Calculated properties

La2PbSe (P4/mmm) was studied in isotropic Eliashberg theory in PBEsol, with spin-orbit coupling, where its isotropic Migdal–Eliashberg critical temperature including the spin-orbit interaction equals 0.0 K.

Within isotropic Eliashberg theory in PBEsol, with spin-orbit coupling, cubic OsSb3 (No. 204) is found to have an isotropic Migdal–Eliashberg critical temperature including the spin-orbit interaction of 7.4 K.

rhombohedral Th2CN (No. 166) was studied in isotropic Eliashberg theory in PBEsol, with spin-orbit coupling, where its isotropic Migdal–Eliashberg critical temperature including the spin-orbit interaction equals 17.2 K.